Calculations on a nanosheet of SbInSe₂Te (+0.5% biaxial strain in its plane) with HSE06@PBE (remark: doubtful) yield an ionization energy of 5.4 eV. With PBEsol, we obtain for a sheet of SnSe an ionization energy of 4.2 eV. With RPBE, we obtain for a nanosheet of BiSbSeTe₂ (+2% biaxial strain in its plane) (remark: doubtful) an ionization energy of 5.3 eV. With r2SCAN, we obtain for a nanosheet of CrCl₃ (chromic chloride) (on the lattice of CrBr3) an ionization energy of 7.7 eV. Calculations on a nanosheet of BiSbS₃ (+0.8% biaxial strain in its plane) with PBE yield an ionization energy of 6.3 eV. With PBE, we obtain for a nanosheet of GeBiGaSe₄ an ionization energy of 5.4 eV. Calculations on a nanosheet of Sb₂Se₃ (diantimony triselenide) (+2% biaxial strain in its plane) with PBEsol yield an ionization energy of 5.2 eV. With PBE+D2, we obtain for a nanosheet of ZrMo₂O₈ (zirconium(IV) molybdate) (+1% biaxial strain in its plane) an ionization energy of 8.8 eV. With PBEsol+D3, we obtain for a nanosheet of As₂S₃ (arsenious sulfide) an ionization energy of 5.5 eV. Calculations on a nanosheet of VMoO₅ (vanadyl molybdate) (-2% uniaxial strain in its plane, at right angles to a shortest lattice vector) with r2SCAN yield an ionization energy of 6.3 eV. With LDA, we obtain for a nanosheet of SnSb₂Se₂Te₂ (remark: doubtful) an ionization energy of 4.8 eV. With LDA, we obtain for a nanosheet of Sb₂STe₂ (+0.75% biaxial strain in its plane) (remark: doubtful) an ionization energy of 5.1 eV.